We ran optB88-vdW//r2SCAN+rVV10 on the reaction O-H* + SiCl4 → O-SiCl3* + HCl on amorphous SiO2 surface bearing 4.1 OH groups per nm² (1.45 nm² of surface per supercell) (remark: r2SCAN+rVV10 missed its lab check on barriers; one patch of a glass that a learned potential made; the adsorbed and transition states count from slightly different forms of the surface; the slab has a lower form) and found that its activation barrier (from the adsorbed state) is 1.26 eV.
When the etch step Cl2(g) → Cl (on a further Si) + Cl (on a further Si), with the surface's Si-Si and Si-Si parted (the first reaction of Cl2 near the Ge-Si back bond of (*Si)GeCl3) on Si(111), with one H on each top Si atom (1.15 nm² cell) is calculated with RPBE//r2SCAN+rVV10 (remark: r2SCAN+rVV10 missed its lab check on barriers; another bond may react more easily), the activation barrier (from the adsorbed state) is 0.70 eV, the transition-state energy (relative to the separated reactants) is 0.97 eV, the reverse barrier is 1.08 eV and the overall barrier (largest rise from any state to a later one) is 0.97 eV.